- RbBS3 (P21/c), (001) surface, 8.4 Å film: r²SCAN+D3(BJ) IP 4.87 eV
- Cs2RbI3 (cesium rubidium iodide) (Immm, #71), (100) surface, thickness t = 8.0 Å: r²SCAN IP 5.21 eV